We ran HSE on AgAl4 (space group No. 166) ([11-20] axis strained uniaxially by +2%) and found that its computed band gap is 0.00 eV.
When CsBr2 (space group No. 12) is calculated with PET-MAD-S 1.6 (machine-learned potential), the lowest optical phonon at the zone centre (negative if imaginary) is 22.42 cm⁻¹.
When Hg2Zn3SSe4 (space group R3m) is calculated with r2SCAN+SOC, the formation energy is -0.61 eV per atom.
We ran SCAN on Sr2HgGe (space group No. 139) and found that its volume is 29.3 Å³ per atom.
We ran r²SCAN on ScPt5Si (space group No. 123) and found that its density of states within about 0.2 eV of the Fermi level is 0.318 states/eV per atom.
When LiSr2LaSe4 (space group P2/m) is calculated with r²SCAN, the mean distance from the Li site to its 6 nearest neighbours is 3.020 Å.
We ran GGA-PBEsol on TlCdInI3Br3 (space group No. 1) and found that its hole mass (harmonic mean over directions) is 0.917 m_e, its shear modulus (Hill average) is 5.76 GPa, its Young's modulus (Hill average) is 15.47 GPa, its highest zone-centre vibration of the computed cell is 163.6 cm⁻¹, its energy of mixing from TlCdInBr6 and TlCdInI6 in the P312 structure is 0.287 meV/atom and its Poisson's ratio (Hill average) is 0.343.
When Rb3Cl2Br (space group No. 164) is calculated with HSE06+BSE, the binding energy of the lowest direct exciton is 1.039 eV, the energy of the lowest bright exciton is 4.577 eV and the refractive index at 589 nm with excitons is 1.720.
When Ga3AlSbAs3 (space group No. 156) is calculated with GGA-PBEsol, the bulk modulus is 64 GPa.
When Ba3SnS4 (space group Pmm2) is calculated with r²SCAN, the volume is 31.4 Å³ per atom.
We ran r²SCAN on iron monoboride (space group No. 187) and found that its lattice constant a is 2.632 Å, its lattice constant c is 2.674 Å, its density is 6.902 g/cm³, its mean distance to the nearest neighbour is 2.024 Å, its shortest distance from Fe to its first shell of neighbours is 2.024 Å and its longest distance from Fe to its first shell of neighbours is 2.024 Å. Experimentally, FeB (Pnma) has a density of 6.75 g/cm³.
When hexagonal vanadium disilicide ([11-20] axis strained uniaxially by +1.2%) is calculated with GGA-PBEsol (remark: without LO-TO splitting), the highest zone-center phonon is 427 cm⁻¹.
When ZrMoC2 (space group R3m) is calculated with r²SCAN, the density is 7.514 g/cm³, the mean distance to the nearest neighbour is 2.219 Å, the lattice constant a is 3.138 Å, the lattice constant c is 16.42 Å and the mean distance from the Zr site to its 6 nearest neighbours is 2.330 Å.
When hcp metallic silver (under biaxial strain of +1% in the (11-20) plane) is calculated with GFN1-xTB (tight binding), the energy relative to the unstrained cell is 1.708 meV/atom and the mean in-plane stress, positive in tension is 1.454 GPa.
When FeHfF6 (space group No. 166) is calculated with r²SCAN (remark: doubtful: the run may have ended in a false, metastable or unconverged electronic or spin state), the spin polarisation near the Fermi level is -100 %.
We ran HSEsol on wurtzite CdSe (space group P63mc) (+1% biaxial strain in the (10-10) plane) (remark: without LO-TO splitting) and found that its highest zone-center phonon is 187 cm⁻¹.
We ran HISS on BaSrCa4La2Ni2 (space group No. 139) and found that its volume is 37.7 Å³ per atom.
We ran GGA-PBEsol on LuScCu2O2S2 (space group No. 99) and found that its lowest optical phonon at the zone centre (negative if imaginary) is 44.82 cm⁻¹.
We ran DD-r2SCANH on chalcopyrite silver gallium disulfide (under biaxial strain of -1.5% in the (110) plane) and found that its computed band gap is 2.65 eV. Measurements on unstrained AgGaS2 (chalcopyrite, I-42d) find a band gap of 2.55 eV.
We ran DD-r2SCANH+SOC on CaSbO2Cl (space group No. 11) (under biaxial strain of -2% in the (001) plane) and found that its computed smallest direct gap is 6.036 eV.
We ran GGA-PBEsol on TiRuCN (space group No. 25) and found that its density of states within about 0.2 eV of the Fermi level is 0.526 states/eV per atom, its mean Fermi velocity is 2.364 10⁵ m/s, its Drude plasma energy (mean over directions) is 3.238 eV and its resistivity times mean free path, ρλ (mean over directions) is 14.89 10⁻¹⁶ Ω m².
We ran r2SCAN+rVV10 on WMo2Se2Te4 (space group No. 156) (under biaxial strain of -2% in the (0001) plane) and found that its volume is 23.9 Å³ per atom.
When Y2InGaN4 (space group No. 38) is calculated with HSE, the volume is 15.7 Å³ per atom.
We ran r²SCAN on Ti2Si (space group I4/mcm) and found that its formation energy is -0.72 eV per atom.
We ran optB86b-vdW on ScAgS2 (space group R-3m) and found that its formation energy is -1.33 eV per atom.
When ruthenium(IV) sulfide (space group No. 58) is calculated with HSE, the density is 6.084 g/cm³, the mean distance to the nearest neighbour is 2.211 Å, the lattice constant a is 4.500 Å, the lattice constant b is 5.607 Å, the lattice constant c is 3.574 Å and the mean distance from the S site to its 4 nearest neighbours is 2.295 Å. When RuS2 (pyrite, Pa-3) is measured, the density is 6.248 g/cm³ (298 K, X-ray diffraction).
When AgAl5 (space group No. 10) is calculated with DFT-LDA, the density of states within about 0.2 eV of the Fermi level is 0.361 states/eV per atom.
We ran PBEsol+D4 on Cs2Li4PSb (space group No. 25) (remark: without LO-TO splitting) and found that its highest zone-center phonon is 458 cm⁻¹.
When Ga6P3Sb2As (space group No. 8) is calculated with HSEsol, the electron effective mass is 0.22 electron masses.
We ran DFT-LDA on Cd4ZnSe2Te3 (space group R3m) and found that its formation energy is -0.40 eV per atom.
We ran r²SCAN on MgHgTe2 (space group I-42d) and found that its electron effective mass is 0.12 electron masses.
When V3Cu2 (space group I4/mmm) (at 9 GPa) is calculated with HSE, the density of states within about 0.2 eV of the Fermi level is 0.495 states/eV per atom.